Relaxed structures from a DFT study of Zn on Ta's site at the 1/2⟨111⟩ edge dislocation in Ta (Im-3m)

They can include metastable forms and reference structures, such as a clean host or a free molecule. Learned potentials proposed many of the starting structures, and made any amorphous part.

The defect in the perfect supercell (Ta215Zn), relaxed in PBEsol with the first 40 atoms held:
216
Lattice="22.7373 0 0 11.3687 20.8855 4.0194 0 0 8.0389" pbc="T T T"
Ta 14.211 0 0
Ta 15.158 0 2.68
Ta 15.158 9.283 2.68
Ta 9.474 13.924 2.68
Ta 12.316 13.924 2.68
Ta 15.158 13.924 2.68
Ta 18 13.924 2.68
Ta 14.211 2.321 4.019
Ta 14.211 6.962 4.019
Ta 14.211 11.603 4.019
Ta 22.737 16.244 4.019
Ta 25.58 16.244 4.019
Ta 28.422 16.244 4.019
Ta 13.263 0 5.359
Ta 13.263 9.283 5.359
Ta 10.421 13.924 5.359
Ta 13.263 13.924 5.359
Ta 16.106 13.924 5.359
Ta 18.948 13.924 5.359
Ta 24.632 18.565 5.359
Ta 27.474 18.565 5.359
Ta 12.316 11.603 6.699
Ta 15.158 11.603 6.699
Ta 20.843 16.244 6.699
Ta 23.685 16.244 6.699
Ta 26.527 16.244 6.699
Ta 29.369 16.244 6.699
Ta 14.211 9.283 8.039
Ta 11.369 13.924 8.039
Ta 14.211 13.924 8.039
Ta 17.053 13.924 8.039
Ta 25.58 18.565 8.039
Ta 13.263 11.603 9.379
Ta 16.106 11.603 9.379
Ta 21.79 16.244 9.379
Ta 24.632 16.244 9.379
Ta 27.474 16.244 9.379
Ta 30.316 16.244 9.379
Ta 23.685 18.565 10.719
Ta 26.527 18.565 10.719
Ta 8.523 0.003 0
Ta 17.055 0.002 0.001
Ta 19.9 0.005 0.001
Ta 1.899 2.312 1.346
Ta 4.738 2.318 1.345
Ta 7.567 2.326 1.337
Ta 10.415 2.32 1.339
Ta 13.264 2.321 1.339
Ta 16.106 2.321 1.34
Ta 18.952 2.323 1.342
Ta 21.801 2.327 1.341
Ta 4.737 6.957 1.34
Ta 10.414 6.961 1.34
Ta 13.264 6.961 1.339
Ta 16.107 6.962 1.34
Ta 18.952 6.961 1.342
Ta 21.801 6.959 1.342
Ta 24.635 6.965 1.341
Ta 0.947 -0.001 2.683
Ta 3.783 0.015 2.675
Ta 9.472 0.001 2.679
Ta 12.314 0.001 2.679
Ta 18.003 0.002 2.679
Ta 20.845 0.005 2.678
Ta 3.79 4.639 2.696
Ta 6.628 4.64 2.665
Ta 9.469 4.64 2.68
Ta 12.316 4.641 2.678
Ta 15.159 4.641 2.68
Ta 18.008 4.643 2.682
Ta 20.857 4.641 2.675
Ta 23.688 4.641 2.674
Ta 6.636 9.284 2.685
Ta 9.473 9.281 2.679
Ta 12.313 9.281 2.679
Ta 18.002 9.282 2.68
Ta 20.844 9.281 2.678
Ta 23.686 9.281 2.681
Ta 26.523 9.268 2.674
Ta 20.842 13.924 2.68
Ta 23.685 13.922 2.682
Ta 26.526 13.922 2.679
Ta 29.368 13.921 2.68
Ta 2.842 2.328 4.021
Ta 5.669 2.332 4.023
Ta 8.519 2.322 4.018
Ta 11.367 2.322 4.018
Ta 17.055 2.322 4.02
Ta 19.903 2.324 4.021
Ta 22.752 2.333 4.017
Ta 5.669 6.95 4.021
Ta 8.518 6.959 4.018
Ta 11.366 6.96 4.019
Ta 17.055 6.961 4.02
Ta 19.903 6.961 4.02
Ta 22.753 6.951 4.016
Ta 25.579 6.955 4.017
Ta 8.523 11.601 4.018
Ta 11.368 11.603 4.02
Ta 17.053 11.604 4.018
Ta 19.897 11.601 4.021
Ta 22.738 11.601 4.017
Ta 25.579 11.594 4.02
Ta 28.418 11.6 4.02
Ta 11.368 16.246 4.02
Ta 14.211 16.246 4.019
Ta 17.052 16.246 4.019
Ta 19.894 16.247 4.02
Ta 31.264 16.246 4.019
Ta 24.631 4.644 5.342
Ta 1.898 0.015 5.364
Ta 4.736 0.002 5.357
Ta 7.578 0.002 5.361
Ta 10.419 0.001 5.358
Ta 16.108 0.001 5.36
Ta 18.949 0.002 5.359
Ta 4.733 4.642 5.365
Ta 7.564 4.641 5.364
Ta 10.414 4.64 5.357
Ta 13.262 4.642 5.358
Ta 16.106 4.642 5.361
Ta 18.953 4.642 5.359
Ta 21.794 4.643 5.374
Ta 7.576 9.277 5.361
Ta 10.418 9.28 5.359
Ta 16.108 9.282 5.36
Ta 18.949 9.281 5.359
Ta 21.784 9.286 5.35
Ta 24.638 9.267 5.364
Ta 27.475 9.283 5.355
Ta 7.58 13.924 5.359
Ta 21.791 13.923 5.359
Ta 24.633 13.923 5.361
Ta 27.475 13.922 5.357
Ta 10.423 18.57 5.358
Ta 13.265 18.568 5.357
Ta 16.105 18.568 5.359
Ta 18.947 18.567 5.36
Ta 21.789 18.566 5.359
Ta 30.317 18.565 5.36
Ta 3.787 2.317 6.697
Ta 6.621 2.324 6.697
Ta 9.47 2.321 6.697
Ta 12.315 2.321 6.699
Ta 15.157 2.322 6.699
Ta 18.007 2.321 6.699
Ta 20.856 2.33 6.703
Ta 23.685 2.325 6.697
Ta 6.62 6.955 6.697
Ta 9.469 6.959 6.696
Ta 12.315 6.962 6.699
Ta 15.158 6.961 6.7
Ta 18.007 6.963 6.699
Ta 20.855 6.956 6.702
Ta 23.682 6.965 6.694
Ta 26.522 6.97 6.692
Ta 6.63 11.598 6.7
Ta 9.474 11.603 6.698
Ta 18.001 11.602 6.7
Ta 20.844 11.601 6.698
Ta 23.686 11.6 6.699
Ta 26.526 11.6 6.701
Ta 9.473 16.244 6.699
Ta 12.316 16.246 6.701
Ta 15.158 16.245 6.697
Ta 18 16.245 6.699
Ta 18.006 20.882 6.708
Ta 0.007 0.013 8.04
Ta 2.842 0.01 8.038
Ta 5.675 0.011 8.038
Ta 11.367 0.001 8.038
Zn 2.841 4.641 8.039
Ta 5.686 4.636 8.035
Ta 8.527 4.64 8.041
Ta 11.364 4.641 8.036
Ta 14.211 4.641 8.039
Ta 17.057 4.642 8.041
Ta 19.894 4.642 8.037
Ta 22.734 4.646 8.042
Ta 5.677 9.269 8.037
Ta 8.521 9.277 8.038
Ta 11.367 9.281 8.038
Ta 17.054 9.282 8.04
Ta 19.898 9.279 8.039
Ta 22.746 9.271 8.039
Ta 25.58 9.272 8.039
Ta 8.526 13.922 8.04
Ta 19.897 13.921 8.038
Ta 22.739 13.922 8.039
Ta 25.579 13.922 8.04
Ta 28.422 13.922 8.039
Ta 11.373 18.568 8.038
Ta 14.212 18.574 8.039
Ta 17.052 18.567 8.041
Ta 19.894 18.566 8.038
Ta 22.737 18.564 8.04
Ta 28.422 18.565 8.038
Ta 31.267 18.567 8.041
Ta 7.565 6.953 9.374
Ta 7.579 11.602 9.376
Ta 10.421 11.602 9.378
Ta 18.949 11.603 9.38
Ta 21.792 11.599 9.374
Ta 24.634 11.6 9.376
Ta 27.474 11.599 9.379
Ta 10.422 16.246 9.379
Ta 13.264 16.246 9.379
Ta 16.105 16.246 9.377
Ta 18.948 16.244 9.378
Ta 33.154 20.883 9.373
Ta 12.316 18.569 10.719
Ta 15.156 18.568 10.721
Ta 17.998 18.57 10.722
Ta 20.842 18.565 10.718
Ta 29.37 18.566 10.719
Ta 32.212 18.566 10.721
